[r²SCAN+rVV10] formerly bare ZrN(100) after exchanging 2.4 N per nm² for F at 3 F per N, 0.84 nm² supercell (remark: from a provisional projection): mean F-Zr ICOHP (added F bonded to 2 Zr) = -3.57 eV, mean F-Zr bond order ICOBI (added F bonded to 2 Zr) = 0.40